First-principles data

crystal  system  functional  shortest bond from adsorbate Al to surface N [Å]
AlCl3 adsorbed on bare TiN(100)  coverage 0.86 per nm², intact  vdW-DF2  1.88